Computed values

W (tungsten) [Im-3m], randomly placed Re atoms on W sites, N_defects/N_sites = 6.0/100 | PBEsol | d_min(Re–Re) 2.74 Å | minimum interatomic distance r_min for Re-W pairs 2.70 Å | d_min(W–W) 2.69 Å